DFT results

At the HSEsol level, rhombohedral CaAu2Al (space group R-3m, rhombohedral) shows a calculated energy band gap of 0.00 eV.

At the r2SCAN+rVV10 level, phosphorus on the tin site (P_Sn) in α-SnO (1 in 16) shows a unit-cell edge length a of 3.790 Å, a c-axis lattice parameter of 4.701 Å, an average of the 4 shortest interatomic distances from the doping site of 1.952 Å and a relative change in volume per atom of -1.546 %.

At the mBEEF level, monoclinic Ru5Si (space group P2/m, monoclinic) shows a near-Fermi-level density of states (DOS, window half-width ≈ 0.4 eV) of 1.001 states/eV per atom.

At the r2SCAN meta-GGA level, monoclinic La3Rh7Au2 (space group C2/m, monoclinic) shows a near-Fermi-level density of states (DOS, window half-width ≈ 0.4 eV) of 0.731 states/eV per atom.